DFT results

| crystal | space group | functional | result |
|---|---|---|---|
| Ti₃S | P6₃22, hexagonal | r2SCAN | volume 17.0 Å³ per atom |
| TiTaAl | P63/mmc | r2SCAN | energy of formation -0.35 eV per atom |